Calculated properties

atomic sulfur on the bare W(110) surface, coverage 0.88 per nm²; rev-vdW-DF2; shortest bond from adsorbate S to surface W 2.40 Å
IGZO (InGaZnO4) (No. 10), complex formed by Li on the Zn site and an O monovacancy, Ga and Zn ordered in rows, charge +1, on the O site with 1 Zn at 1.98 Å and 3 In at 2.15 to 2.17 Å, atom: In with 5 O at 2.10 to 2.21 Å, 2.4 Å from the defect; r²SCAN ΔSCF (remark: such values missed their lab check, which had only other elements); core-level In 3d binding-energy shift (relative to the same site in the perfect crystal) 0.72 eV; core-level In 3d binding-energy shift (relative to the mean over In's sites in the perfect crystal) 0.70 eV; initial-state part of the In 3d shift (relative to the same site in the perfect crystal) 0.79 eV; final-state (screening) part of the In 3d shift (relative to the same site in the perfect crystal) -0.07 eV
gas-phase TS for protolytic formation of SiH2ClOCH(CH3)2 from SiH2Cl2 and CH3CH(CH3)OH with release of HCl, singlet path; ωB97X-D3(BJ); Si-Cl distance (breaking bond) 2.63 Å; Si-Cl Mayer bond order (breaking bond) 0.45; H-O distance (breaking bond) 1.08 Å; H-O Mayer bond order (breaking bond) 0.63; Si-O distance (forming bond) 1.76 Å; Si-O Mayer bond order (forming bond) 0.81
clean AlAs(110), band of the bend of AsH bonded to Al and C (mixed with the skeletal bend at C bonded to As and three C; the lower in wavenumber of 2 such; one mode per cell) at the reacting site after the step AsH2C(CH3)3(g) → AsHC(CH3)3* + H* (at two bonded surface atoms (bare Al and bare As)), 1.4 nm² cell; DFT (PBEsol) (remark: not checked against measurements; the product may have lower forms; rough, from few k-points); infrared intensity (per cell, summed over both in-plane directions) 65 km/mol
polar Pca2₁ ZrO2 containing Sc on 6.25% of cation sites together with compensating O-site vacancies on 1.56% of O sites, (001) film at -1% biaxial strain, one quasi-random Zr30Sc2O63 cell, uniform polarization reversal with the polar and spacer layers swapping roles; HSE06 on r²SCAN+rVV10 geometries (remark: not checked against measurements); switching barrier 35.7 meV per formula unit
missing oxygen atom near the interface of o-Hf0.5Zr0.5O2(100) on a-Al2O3, 0.0 Å into the amorphous Al2O3 from interface 1, total charge 0, reaction: among the atoms of the O vacancy + H2, a step that breaks Al-H and Al-H and forms Zr-H and Hf-H; HISS (remark: one path at one site in one model; the products have a lower arrangement; not checked against measurements); energy of the final state relative to the neutral site alone and H2 in the gas -1.28 eV
Ru(0001), with a quarter layer of O in hcp hollows (2×2), F atom (in FN; bonded to N) of reacted NF3 (split into FN (on Ru) and 2 × F (on Ru)), coverage 0.99 per nm²; r²SCAN+rVV10 (remark: other products may be lower); bond length F-N 1.40 Å; height above the adsorbate-free surface's top heavy atom 1.5 Å
gas-phase dissociative electron attachment e⁻ + WCp(NO) → W(NO)⁻ + Cp; r²SCAN-D4//ωB97X-D3(BJ) (remark: not checked against measurements; a ground state's spin is unsure); thermochemical threshold energy at 0 K 2.62 eV
H_O (one H on an O site) in amorphous In-Ga-Zn oxide with In:Ga:Zn = 10:1:1, charge +1, with H bonded to Ga at 1.63 Å, In at 2.39 Å, and 2.76 Å from the nearest O; r2SCAN meta-GGA (remark: a learned potential made the glass; this method's wavenumbers just missed their lab check); highest harmonic wavenumber of H 1556 cm-1; Bader charge of H -0.47 e
bare RuAl(110), C atom (bonded to 3 H and Al; one of 2 alike) of intact adsorbed AlHMe2, coverage 1.00 per nm²; RPBE ΔSCF on r²SCAN+rVV10 geometries (remark: not checked against measurements; partly dissociated, with a bond stretched by over 18%; at best metastable, as a reacted form is lower); core-level C 1s binding-energy shift (relative to C bonded to 3 H and Al in gaseous AlHMe2, after adding the adsorbate-free surface's work function) -2.40 eV
the reaction chd* → cyclo[CH2CHCHCHCHCH]* + H* on Rh(111), chd: 1,3-cyclohexadiene; rev-vdW-DF2 (remark: the saddle is mainly another motion than the bond's breaking); C-H distance in the transition state (breaking bond) 1.14 Å; magnitude of the transition state's imaginary frequency (rigid slab) 181 cm-1; net Bader charge on the adsorbate in the transition state -0.09 e; zero-point correction to the forward barrier -0.03 eV
amorphous oxide of In and Ga in the atomic ratio 1:2, In atom (neighbours O at 2.19, 2.21, 2.23, 2.28 and 2.30 Å; H at 1.87 Å; nearest metal Ga at 3.14 Å; 1.87 Å from the defect) at interstitial H (charge -1; as H on metal; nearest metals In at 1.9 Å, In at 1.9 Å, Ga at 2.7 Å, Ga at 2.8 Å and Ga at 3.3 Å); LAK on r²SCAN geometries (remark: such values missed their lab check, which had only other elements; a learned potential made the glass; usually not the lowest form at this charge; the sign means little, as η is near 1); quadrupole coupling C_Q of ¹¹⁵In 202 MHz; field-gradient asymmetry η 0.97
m-hafnia, complex formed by C on the O site and N on the O site, charge 0, spin 1/2, on the O site with 4 Hf at a mean 2.20 Å and the O site with 3 Hf at a mean 2.08 Å, about C1 symmetry, nucleus: Hf with 5 O at 2.02 to 2.40 Å, 1 N at 2.09 Å and 1 C at 2.17 Å, 2.17 Å from the atom with the most spin; HSE06 hybrid DFT (remark: this charge is never the stable one; the isotropic part lacks core polarization); isotropic ¹⁷⁷Hf hyperfine coupling a -11.3 MHz; axial ¹⁷⁷Hf hyperfine coupling b (A∥ = a + 2b) 0.35 MHz
Al(EtCp)Cl2 adsorbed on Al/Ni-terminated NiAl(110); detailed balance with unit sticking on optB88-vdW//rev-vdW-DF2 (remark: the same calculation in rev-vdW-DF2 missed its lab check on binding energies); log10 of the desorption rate constant in s⁻¹ (200 °C) -1.7; log10 of the desorption rate constant in s⁻¹ (300 °C) 1.6; log10 of the desorption rate constant in s⁻¹ (400 °C) 3.9
TiSi2(131) surface step Si2H6(ad) → SiH3SiH2(ad) + H(ad) (Strukturbericht C54, Si/Ti-terminated, cell edges a < b < c); RPBE//rev-vdW-DF2 (remark: not checked against measurements; an adsorbate has partly split); reaction energy (each species adsorbed separately) -0.49 eV
dihafnium silicide (Hf2Si) (No. 140); rev-vdW-DF2; volume 18.5 Å³/atom